Calculations on La2Y2In (R-3m, no. 166) with DFT (r2SCAN) yield a Vzz at the La nucleus of -1.65 ×10²¹ V/m², a η of the EFG at La of 0.00, a magnitude of e²qQ/h at the La site of 8.20 MHz, a highest nuclear quadrupole resonance frequency of lanthanum of 1.76 MHz, a Vzz at the Y nucleus of -4.64 ×10²¹ V/m² and a η of the EFG at Y of 0.00.

With DFT (r2SCAN), we obtain for Hf2Co2In (Immm, no. 71) a Vzz at the Hf nucleus of 5.64 ×10²¹ V/m², a η of the EFG at Hf of 0.44, a magnitude of e²qQ/h at the Hf site of 460 MHz, a highest nuclear quadrupole resonance frequency of hafnium of 96.5 MHz, a Vzz at the Co nucleus of 3.47 ×10²¹ V/m² and a η of the EFG at Co of 0.07.